First-principles data

When a Zn atom (neighbours O at 1.98, 2.00, 2.01 and 2.09 Å; H at 1.81 Å; nearest metal Zn at 2.78 Å; 1.81 Å from the defect) at interstitial H (charge 0; as H on metal; nearest metals Zn at 1.8 Å, Zn at 1.9 Å, In at 2.5 Å, Ga at 2.8 Å and Zn at 3.4 Å) in InGaZnO4 quenched into the amorphous state at 3 K ps⁻¹ is calculated with r²SCAN (remark: a learned potential made the glass; the structure isn't a minimum in HSE06; this form is never the stable one in HSE06), the spin-up minus spin-down s-electron count in the atomic PAW sphere is -0.008 electrons, the spin-up minus spin-down p occupancy of the atom's PAW sphere is -0.001 electrons and the nd↑ − nd↓ in the atom's PAW sphere is 0.073 electrons.